{"formula": "dissociation of adsorbed BH₃ into adsorbed BH₂ and H on F-precovered Mo(110) (10.7 F atoms per nm²)", "case": "1.12 nm² cell", "xc": "rev-vdW-DF2", "remark": "this method missed its lab check on clean surfaces' barriers; the layer has a lower arrangement that the search missed; the layer rearranges into a higher form than its reference, and a lower one may exist; any barrier to entering the layer is left out", "saddle-point energy with respect to the gaseous reactant [eV]": -2.38}
{"formula": "HCl(ads) → Cl(ads) + H(ads) on Rh(111) with 4.0 Cl atoms per nm² preadsorbed", "case": "1.01 nm² cell", "xc": "RPBE//rev-vdW-DF2", "remark": "any barrier to entering the layer is left out; the saddle is mainly another motion than the bond's breaking", "saddle-point energy with respect to the gaseous reactant [eV]": 0.34}
{"formula": "the reaction CH3NH2* → CH3NH* + H* on Al-terminated RuAl(100)", "xc": "r2SCAN+rVV10//rev-vdW-DF2", "remark": "the same calculation in rev-vdW-DF2 missed its lab check", "saddle-point energy with respect to the gaseous reactant [eV]": -0.13}
{"formula": "bond cleavage in TiCl₄* giving TiCl₃* + Cl* on Si-terminated C54-TiSi₂(111) after preadsorption of 17.6 Ti atoms nm⁻²", "case": "1.36 nm² cell", "xc": "rev-vdW-DF2", "remark": "this method missed its lab check on clean surfaces' barriers; the program warned about an electronic state", "saddle-point energy with respect to the gaseous reactant [eV]": -5.72, "ΔE_a,app (covered − clean), with gas-phase reference states [eV]": -5.20}
{"formula": "the reaction Ru(C6H6)(chd)* → Ru(chd)* + C6H6* on Ru(0001) precovered with 7.5 O per nm²", "case": "1.59 nm² cell, chd: 1,3-cyclohexadiene", "xc": "r2SCAN+rVV10//rev-vdW-DF2", "remark": "the same calculation in rev-vdW-DF2 missed its lab check on clean surfaces' barriers; any barrier to entering the layer is left out; DFT didn't follow the whole path; the saddle is mainly another motion than the bond's breaking", "saddle-point energy with respect to the gaseous reactant [eV]": -0.52}
{"formula": "reaction Ir(MeCp)(chd)* → Ir(chd)* + (MeCp)* on Ir(111) precovered with 3.7 NH per nm²", "case": "1.61 nm² cell, chd: 1,3-cyclohexadiene", "xc": "r2SCAN+rVV10//rev-vdW-DF2", "remark": "the same calculation in rev-vdW-DF2 missed its lab check on clean surfaces' barriers; the search may have missed a lower arrangement of the layer; any barrier to entering the layer is left out; DFT didn't follow the whole path", "saddle-point energy with respect to the gaseous reactant [eV]": -0.21}
{"formula": "SiH₂Cl₂* dissociation to SiH₂Cl* + Cl* at the (0001) surface of cobalt", "xc": "rev-vdW-DF2", "remark": "this method missed its lab check; it probably has a faster way to split; only an estimate, as no saddle converged; a reactant or product has no intact minimum", "saddle-point energy with respect to the gaseous reactant [eV]": -0.27}
{"formula": "the reaction cyclo[C(CH2CH3)(SiH3)CHCHCHCH]* → (EtCp)* + SiH3* on Si-terminated CoSi2(111)", "xc": "RPBE//rev-vdW-DF2", "saddle-point energy with respect to the gaseous reactant [eV]": 1.21}
{"formula": "the reaction SiFI3* → SiI3* + F* on Si-terminated PtSi(011) (axes b < a < c)", "xc": "optB88-vdW//rev-vdW-DF2", "remark": "the same calculation in rev-vdW-DF2 missed its lab check; the path may rise further; only an estimate, as no saddle converged; further bonds break past the saddle", "saddle-point energy with respect to the gaseous reactant [eV]": -0.59}
{"formula": "CO₂* → CO* + O* on Si-terminated tetragonal MoSi₂(112) with 12.1 O/nm² preadsorbed", "case": "1.24 nm² cell", "xc": "optB88-vdW//rev-vdW-DF2", "remark": "the same calculation in rev-vdW-DF2 missed its lab check on clean surfaces' barriers; the layer has a lower arrangement that the search missed; the barrier may be too high, as the path starts above the reactants' lowest state; the surface itself rearranges; the layer rearranges into a higher form than its reference, and a lower one may exist; may include a further rebuilding of the surface", "saddle-point energy with respect to the gaseous reactant [eV]": 0.48}
{"formula": "the reaction Al(CH3CH(CH2)CH3)2(CH2CHCH2)* → Al(CH3CH(CH2)CH3)(CH2CHCH2)* + CH3CH(CH2)CH3* on Al/Ni-terminated NiAl(110)", "xc": "RPBE//rev-vdW-DF2", "remark": "the barrier may be far too high, as the path may not begin at the reactant's lowest pose", "saddle-point energy with respect to the gaseous reactant [eV]": 0.77}